Computed values

ωB97M-V//ωB97X-D3(BJ) predicts that the insertion reaction AlCl3 + SiH2 → Al(SiH2Cl)Cl2 in the gas phase has an enthalpy of reaction at 298 K of -160.0 kJ/mol, a Δ_rG(100 °C, 1 bar) of -108.4 kJ/mol, a Δ_rG(200 °C, 1 bar) of -93.8 kJ/mol, a Δ_rG(300 °C, 1 bar) of -79.2 kJ/mol and a Δ_rG(400 °C, 1 bar) of -64.6 kJ/mol. optB88-vdW//PBE0-D3(BJ) gives the gas-phase reaction RhH(PF3)4 → RhH(PF3)3 + PF3 (remark: not checked against measurements) a reaction enthalpy at 298 K of 111.2 kJ/mol. PW6B95-D3(BJ)//ωB97X-D3(BJ) gives the bimolecular gas-phase exchange MoO2F2 + AlI3 → MoO2FI + AlFI2 (remark: not checked against measurements) an enthalpy of reaction at 298 K of -33.8 kJ/mol. PBE0-D3(BJ) gives the gas-phase reaction CF2CCHCCF → CF2CCCCF + H a reaction enthalpy at 298 K of 323.1 kJ/mol and a ΔS_rxn (298 K, 1 bar) of 120 J/(mol K). ωB97M-V//PBE0-D3(BJ) gives the gas-phase reaction MoEt5 → MoHEt4 + C2H4 (remark: not checked against measurements) a reaction enthalpy at 298 K of 78.9 kJ/mol, a free energy change ΔG for the reaction at 298 K, 1 bar of 27 kJ/mol, a free energy change ΔG for the reaction at 500 K, 1 bar of -9 kJ/mol and a free energy change ΔG for the reaction at 700 K, 1 bar of -43 kJ/mol. r2SCAN-D4//ωB97X-D3(BJ) predicts that the bimolecular gas-phase exchange WOCl4 + AlI3 → WOCl3I + AlClI2 (remark: not checked against measurements) has an enthalpy of reaction at 298 K of -0.3 kJ/mol. r2SCAN-D4//PBE0-D3(BJ) gives the gas-phase reaction RuF5 + H2 → RuHF4 + HF (remark: not checked against measurements) a reaction enthalpy at 298 K of -58.2 kJ/mol. CCSD(T)//PBE0-D3(BJ) predicts that the gas-phase reaction Si3H8 + HF → SiH(SiH3)2F + H2 has a reaction enthalpy at 298 K of -95.1 kJ/mol. PW6B95-D3(BJ)//ωB97X-D3(BJ) gives the bimolecular gas-phase exchange WF6 + Al(CH3)2Cl → WClF5 + Al(CH3)2F (remark: not checked against measurements) an enthalpy of reaction at 298 K of 11.0 kJ/mol. CCSD(T)//ωB97X-D3(BJ) predicts that the bimolecular gas-phase exchange Ni(CH2CHCH2)2 + Si2H6 → NiH(CH2CHCH2) + CH2CHCH2SiH2SiH3 (remark: not checked against measurements; a large T1 diagnostic) has an enthalpy of reaction at 298 K of 158.4 kJ/mol. PW6B95-D3(BJ)//ωB97X-D3(BJ) predicts that the gas-phase reaction SiCl(CH3)3 + Si(OH)(CH3)(OSiH3)2 → Si(CH3)(OSiH3)2(OSi(CH3)3) + HCl (second reactant: a molecular model of a silanol beside a methyl; surface modeled: a low-k organosilicate) (remark: not checked against measurements) has an enthalpy of reaction at 298 K of -23.1 kJ/mol. ωB97M(2)//PBE0-D3(BJ) gives the gas-phase reaction Sn(dmamp)2 + HF → SnF(dmamp) + Hdmamp (dmamp: 1-dimethylamino-2-methyl-2-propoxo) (remark: not checked against measurements) a reaction enthalpy at 298 K of -16.3 kJ/mol.